Computed values

Crystal, Symmetry, System, Theory, Remark, "Principal HFCC A(⁷³Ge), smallest in magnitude [MHz]", ⁷³Ge hyperfine principal value A_2 (ordered by magnitude) [MHz], Principal ⁷³Ge HFCC of greatest magnitude [MHz]
zinc-blende SiGe, F4̄3m, "germanium–silicon divacancy, an ordered alloy, charge -1, spin 1/2, about C1 symmetry, nucleus: Ge with 4 Si at 2.41 to 2.60 Å, 5.32 Å from the atom with the most spin", hybrid DFT (HSE06), "the ground state is unsure; sensitive to the k-mesh; rough, as it's sensitive to the k-mesh; the isotropic part lacks core polarization", -17.9, -18.0, -22.4
Ge, -, "single vacancy, at the measured lattice, charge -3, spin 1/2, about C1 symmetry, nucleus: Ge with 4 Ge at 2.46 to 2.51 Å, 5.68 Å from the atom with the most spin", hybrid DFT (HSE06), probably depends on the cell's size; sensitive to the k-mesh; the isotropic part lacks core polarization, -4.47, -4.54, -7.85
tetragonal GeO₂, -, "vacancy on the Ge sublattice, charge -3, spin 1/2, about C1 symmetry, nucleus: Ge with 6 O at 1.86 to 1.92 Å, 1.92 Å from the atom with the most spin", hybrid DFT (HSE06), the isotropic part lacks core polarization, 10.5, 10.6, 11.4